First-principles data

Task: estimate the PBEsol result for the (100) surface of Pr2O2Te [I4/mmm] (4.0 Å film).
Answer: average DOS within approximately ±0.2 eV of the Fermi level 2.646 states/eV per atom, electron spin polarization in an energy window around EF 100 % and highest spin moment of any atom 1.843 μB

Q: What does OFR2 give for AgPdLaMg [R3m, No. 160]?
A: The average DOS within approximately ±0.2 eV of the Fermi level is 0.559 states/eV per atom and the mean Fermi velocity ⟨vF⟩ is 5.117 10⁵ m/s.

Q: What does PBEsol give for the (110) facet of Mo4Ta5 [I4/mmm, No. 139] (13.6 Å thick film)?
A: The average DOS within approximately ±0.2 eV of the Fermi level is 0.799 states/eV per atom.

Task: estimate the HSE06 result for the (11-20) facet of NbTiHfN3 [P3m1, No. 156] (4.6 Å thick film).
Answer: average DOS within approximately ±0.2 eV of the Fermi level 0.334 states/eV per atom